First-principles data

Formula  Case  Theory  Remark  Bader charge of the attacked In [e]  Bader charge of the leaving O [e]
a-InGaZnO4  reaction In-O + H2S → In-SH + H-O of one molecule with one In-O bond, at a 2.12 Å In–O bond taken as representative, attacked In coordinated to 5 O, leaving O to 4 In at angles of 90°, 99° and 117° to the bond, before the molecule approaches  r²SCAN+rVV10  a learned potential made the glass  1.87  -1.26